First-principles data

With r2SCAN+rVV10, we obtain for CsCl-type CaTl in Pm-3m a total magnetic moment per atom of 0.00 μ_B/atom. Calculations on Ba2TaS4 in I4/mmm with G0W0@r2SCAN yield a hot-electron lifetime at 2 eV (G0W0) of 1.81 fs, a λ_IMFP of electrons at an energy of 2 eV (G0W0) of 0.8 nm, a λ_IMFP of electrons at an energy of 5 eV (G0W0) of 1.1 nm, a hot-hole lifetime at 2 eV (G0W0) of 7.8 fs and an inelastic mean free path (IMFP) of 2 eV holes from G₀W₀ of 1.6 nm.